splitting of surface-bound HI into hydrogen and iodine adatoms on the (111) face of rhodium already carrying 9.9 CO per square nanometer, simulation cell of 1.01 nm² in the surface plane
functional: rev-vdW-DF2
I–H distance in the transition state, breaking bond: 1.69 angstrom
magnitude of the imaginary frequency at the transition state in the rigid-slab approximation: 509 cm-1
q$_{Bader}$(ads) at the TS: 0.29 e
zero-point energy correction to the forward activation energy: -0.03 eV